{"compound": "amorphous SiO2 with 4.1 OH per nm²", "system": "reaction O-H* + HfCl4 → O-HfCl3* + HCl at a full inhibitor layer of butylphosphonic acid (bound by BuPO3H2 + OH* → PC4H10O3* + H2O; 3.4 per nm²), less one molecule per cell,, 1.45 nm² cell, gas at 10 Pa", "method": "transition-state theory on ωB97M-V//r2SCAN+rVV10", "remark": "not checked against measurements; one patch of a glass that a learned potential made; the slab has a lower form; with estimated vibrations", "log10 of net reaction events per site per second at 150 °C, disregarding competing reactions": -3.9, "log10 of net reaction events per site per second at 250 °C, disregarding competing reactions": -0.6, "log10 of net reaction events per site per second at 350 °C, disregarding competing reactions": 1.6}
{"compound": "amorphous Si3N4 with 4.3 NH2 and 4.3 NH per nm²", "system": "reaction N-H* + MoO2Cl2 → N-MoO2Cl* + HCl at a full inhibitor layer of phenol (bound by phenol → C6H5O* + H*; 1.7 per nm²), less one molecule per cell,, 1.16 nm² cell, gas at 10 Pa", "method": "transition-state theory on rev-vdW-DF2//r2SCAN+rVV10", "remark": "not checked against measurements; its edge-sharing tetrahedra may be unusually reactive; one patch of a glass that a learned potential made; the slab has a lower form; with estimated vibrations", "log10 of net reaction events per site per second at 250 °C, disregarding competing reactions": 1.6, "log10 of net reaction events per site per second at 400 °C, disregarding competing reactions": 0.9, "log10 of net reaction events per site per second at 550 °C, disregarding competing reactions": 0.5}
{"compound": "amorphous HfO2 with 6.7 OH/nm²", "system": "reaction Ru(chd)(CO)3 → Ru(chd)(CO)2* + CO (Ru(chd)(CO)3 = tricarbonyl(1,3-cyclohexadiene)ruthenium), A = 1.19 nm², P = 10 Pa", "method": "transition-state theory on rev-vdW-DF2//r2SCAN+rVV10", "remark": "this method missed its lab check on sticking probabilities; one patch of a glass that a learned potential made", "log10 of net reaction events per site per second at 150 °C, disregarding competing reactions": -9.1, "log10 of net reaction events per site per second at 250 °C, disregarding competing reactions": -7.6, "log10 of net reaction events per site per second at 350 °C, disregarding competing reactions": -6.5, "log10 of net reaction events per site per second at 450 °C, disregarding competing reactions": -5.7}
{"compound": "amorphous Al2O3 with 7.2 OH per nm²", "system": "reaction AcOH → OAc* + H* (by O-H scission; AcOH = acetic acid), 1.11 nm² cell, gas at 10 Pa", "method": "transition-state theory on r2SCAN+rVV10", "remark": "this method missed its lab check on sticking probabilities; includes a surface proton's move; one patch of a glass that a learned potential made; the product can fall back, so it assumes a further step that takes 1 s; the slab has a lower form", "log10 of net reaction events per site per second at 150 °C, disregarding competing reactions": -0.1, "log10 of net reaction events per site per second at 250 °C, disregarding competing reactions": -0.2, "log10 of net reaction events per site per second at 350 °C, disregarding competing reactions": -2.1, "log10 of net reaction events per site per second at 450 °C, disregarding competing reactions": -3.6}